Calculated properties

Compound  Space group  Functional  Lattice parameter along the a axis [Å]  Length of lattice vector c [Å]  Density ρ [g cm⁻³]  Nearest-neighbor distance averaged over all atoms [Å]  Smallest interatomic separation [Å]
ScGeTe  P4/nmm, no. 129  r2SCAN  3.865  8.943  6.096  2.858  2.733